When a Fe atom occupying a Ga lattice site adjacent to H at an interstitial site in wurtzite gallium mononitride (charge +1, spin 5/2, about C3v symmetry, nucleus: N with 1 H at 1.01 Å and 3 Ga at 1.95 Å, 3.06 Å from the atom with the most spin) is calculated with r2SCAN on HSE06 geometries (remark: in a test radical the isotropic part was over 25% off the all-electron value), the isotropic hyperfine parameter A$_{iso}$ of ¹⁴N is 0.62 MHz and the ¹⁴N dipolar HFCC A$_{dip}$ (A∥ = A$_{iso}$ + 2A_dip) is 0.48 MHz.
When a Ti atom occupying a Si lattice site in β-trisilicon tetranitride in #176 (charge -1, spin 1/2, about Cs symmetry, nucleus: N with 2 Si at 1.67 Å and 1 Ti at 1.94 Å, 1.94 Å from the atom with the most spin) is calculated with HSE06, the isotropic hyperfine parameter A$_{iso}$ of ¹⁴N is -4.56 MHz, the ¹⁴N dipolar HFCC A$_{dip}$ (A∥ = A$_{iso}$ + 2A_dip) is -0.70 MHz, the quadrupolar coupling constant C$_Q$ for nitrogen-14 is 1.31 MHz, the EFG asymmetry (V$_{xx}$ − V$_{yy}$)/V$_{zz}$ is 0.12, the site spin magnetisation (Voronoi-cell integration) is 0.012 electrons and the s contribution to the site's PAW-sphere spin magnetisation is -0.002 electrons.
We ran r2SCAN on HSE06 geometries on an O vacancy defect in orthorhombic disilicon dinitride oxide in #36 (charge +1, spin 1/2, about Cs symmetry, nucleus: N with 3 Si at 1.69 to 1.75 Å, 1.69 Å from the atom with the most spin, mean of 2 alike, the higher in isotropic coupling's size of 2 such) (remark: this charge is never the stable one; in a test radical the isotropic part was over 25% off the all-electron value) and found that its isotropic hyperfine parameter A$_{iso}$ of ¹⁴N is 14.7 MHz and its ¹⁴N dipolar HFCC A$_{dip}$ (A∥ = A$_{iso}$ + 2A_dip) is 3.00 MHz.
When a N vacancy defect in wurtzite aluminium nitride (charge +2, spin 1/2, about C3v symmetry, nucleus: N with 4 Al at 1.82 to 1.93 Å, 3.17 Å from the atom with the most spin, mean of 3 alike) is calculated with HSE06, the isotropic hyperfine parameter A$_{iso}$ of ¹⁴N is 2.42 MHz, the ¹⁴N dipolar HFCC A$_{dip}$ (A∥ = A$_{iso}$ + 2A_dip) is 0.85 MHz, the quadrupolar coupling constant C$_Q$ for nitrogen-14 is 0.33 MHz, the EFG asymmetry (V$_{xx}$ − V$_{yy}$)/V$_{zz}$ is 0.79, the site spin magnetisation (Voronoi-cell integration) is 0.016 electrons and the s contribution to the site's PAW-sphere spin magnetisation is 0.001 electrons.
We ran HSE06 on a N vacancy defect in cubic boron nitride in #216 (charge +2, spin 1/2, about Td symmetry, nucleus: N with 4 B at 1.54 to 1.57 Å, 3.78 Å from the atom with the most spin, mean of 12 alike) and found that its isotropic hyperfine parameter A$_{iso}$ of ¹⁴N is 1.05 MHz, its ¹⁴N dipolar HFCC A$_{dip}$ (A∥ = A$_{iso}$ + 2A_dip) is 0.14 MHz, its quadrupolar coupling constant C$_Q$ for nitrogen-14 is 0.14 MHz, its EFG asymmetry (V$_{xx}$ − V$_{yy}$)/V$_{zz}$ is 0.33, its site spin magnetisation (Voronoi-cell integration) is 0.002 electrons and its integrated p spin density inside the atomic PAW sphere is 0.001 electrons.
We ran DD-PBE0 on HSE06 geometries on interstitial N in α-quartz SiO2 in P3221 (charge 0, spin 1/2, about C1 symmetry, nucleus: N with 1 O at 1.31 Å and 2 Si at 1.74 Å, part of the defect, 1.31 Å from the atom with the most spin) and found that its isotropic hyperfine parameter A$_{iso}$ of ¹⁴N is 13.7 MHz, its ¹⁴N dipolar HFCC A$_{dip}$ (A∥ = A$_{iso}$ + 2A_dip) is 19.1 MHz, its quadrupolar coupling constant C$_Q$ for nitrogen-14 is 4.03 MHz and its site spin magnetisation (Voronoi-cell integration) is 0.346 electrons.
We ran DD-PBE0 on HSE06 geometries on C on Al's site next to N on O's site in α-Al2O3 in R-3c (charge -1, spin 1/2, about C1 symmetry, nucleus: N with 1 C at 1.38 Å and 3 Al at 1.90 to 2.01 Å, part of the defect, 1.38 Å from the atom with the most spin) (remark: this charge is never the stable one) and found that its isotropic hyperfine parameter A$_{iso}$ of ¹⁴N is -0.42 MHz, its ¹⁴N dipolar HFCC A$_{dip}$ (A∥ = A$_{iso}$ + 2A_dip) is 5.74 MHz, its quadrupolar coupling constant C$_Q$ for nitrogen-14 is 3.37 MHz and its site spin magnetisation (Voronoi-cell integration) is 0.092 electrons.